With r2SCAN, we obtain for Cu₃MoO₆ (P1, No. 1) a cell volume per atom of 11.2 A^3/atom.